## aluminum rhenium oxide Al3ReO6 [R-3], (01-15)-oriented surface
r2SCAN results
specific surface energy: 1.72 J/m²

## (130) LiCu3BeSi2SeS6 surface [Cc]
r2SCAN results
specific surface energy: 0.44 J/m²

## GdCu11AlNb3O16 [P1], (001) surface
r2SCAN results
remark: may be polar
specific surface energy: 0.76 J/m²

## potassium barium thorium fluoride K6BaTh6F30 [R-3], (10-11)-oriented surface
r2SCAN results
remark: may be polar
specific surface energy: 0.59 J/m²